Simulation summary

According to r²SCAN, an As vacancy near the interface of Al2O3 on cation-terminated In0.5Ga0.5As(001) (4.8 Å into the In0.5Ga0.5As from interface 2, the lower cation-terminated (001) face of In0.5Ga0.5As against Al2O3, at a site bonded to 2 Ga + 2 In) (remark: one site in one model; one charge is only metastable; includes a wider rearrangement of the stack; the same calculation in HSE06 missed its lab check) has an ε(-1/-2) − E_VBM, In0.5Ga0.5As of 0.90 eV.